First-principles data

At the OFR2 level, HgCr₂N (Pmmn, No. 59) shows a DOS near E_F (about ±0.2 eV) of 0.653 states/eV per atom, a spin polarization near the Fermi level of -19.24 % and a largest local spin magnetic moment μ_spin of 2.822 μB.

At the WC level, Hg8Ge (I4/mmm) shows a DOS near E_F (about ±0.2 eV) of 0.416 states/eV per atom.